Calculated properties

Compound	Symmetry	Theory	Result
bulk Janus 3R-MoSeS	-	r2SCAN and r2SCAN+rVV10	refractive indices for light polarised (across c) 3.955; refractive indices for light polarised (along c) 2.551
epsilon-GaTe	P6̄m2	DFT (r2SCAN)	refractive indices for light polarised (across c) 3.051; refractive indices for light polarised (along c) 2.654
Ag5 S4 Sb1	Cmc2₁	DFT (r2SCAN)	refractive indices for light polarised (along a) 3.006; refractive indices for light polarised (along b) 2.927; refractive indices for light polarised (along c) 2.919
F1 Se1	P1	r2SCAN and r2SCAN+rVV10	refractive indices for light polarised (at θ = 55° from z and φ = 92° from x) 1.850; refractive indices for light polarised (at θ = 36° from z and φ = −81° from x) 1.868; refractive indices for light polarised (at θ = 86° from z and φ = −175° from x) 2.595
S1 Se3 Zr2	Pmn2₁	r2SCAN and r2SCAN+rVV10	refractive indices for light polarised (along a) 3.439; refractive indices for light polarised (along b) 3.413; refractive indices for light polarised (along c) 2.341
Nb1 O4 Rh1	I4₁md	DFT (r2SCAN)	refractive indices for light polarised (across c) 2.923; refractive indices for light polarised (along c) 2.966
Ba1 Ga2 Ge1 Se6	P1	r2SCAN and r2SCAN+rVV10	refractive indices for light polarised (at θ = 48° from z and φ = −119° from x) 2.525; refractive indices for light polarised (at θ = 82° from z and φ = 144° from x) 2.547; refractive indices for light polarised (at θ = 43° from z and φ = 46° from x) 2.637
Al2 Ca4 O11 Si2	C2	DFT (r2SCAN)	refractive indices for light polarised (along b) 1.784; refractive indices for light polarised (at θ = 80° from z and φ = 0° from x) 1.785; refractive indices for light polarised (at θ = 10° from z and φ = 180° from x) 1.807
In2 S3 Se1 Y2	P3m1	DFT (r2SCAN)	refractive indices for light polarised (across c) 2.766; refractive indices for light polarised (along c) 2.911
Ba1 Cu2 Hf1 S4	I222	DFT (r2SCAN)	refractive indices for light polarised (along a) 2.497; refractive indices for light polarised (along b) 2.366; refractive indices for light polarised (along c) 2.416
Al1 In3 N4	Cm	DFT (r2SCAN)	refractive indices for light polarised (at θ = 35° from z and φ = 180° from x) 2.573; refractive indices for light polarised (along b) 2.595; refractive indices for light polarised (at θ = 55° from z and φ = 0° from x) 2.629
Ag2 S3 Te1	Cc	DFT (r2SCAN)	refractive indices for light polarised (at θ = 9° from z and φ = 180° from x) 2.679; refractive indices for light polarised (at θ = 81° from z and φ = 0° from x) 2.852; refractive indices for light polarised (along b) 2.881
Hg1 Mg1 P4 Sn2	I4̄	DFT (r2SCAN)	refractive indices for light polarised (across c) 3.237; refractive indices for light polarised (along c) 3.239
Ag1 Ge1 In1 Se4	I4̄	r2SCAN and r2SCAN+rVV10	refractive indices for light polarised (across c) 2.808; refractive indices for light polarised (along c) 2.804
Cd1 Mg2 Te5 Zn2	I4̄m2	r2SCAN and r2SCAN+rVV10	refractive indices for light polarised (across c) 2.557; refractive indices for light polarised (along c) 2.517
Ca2ZnAs2	Cmc21	DFT (r2SCAN)	refractive indices for light polarised (along a) 3.056; refractive indices for light polarised (along b) 3.019; refractive indices for light polarised (along c) 3.019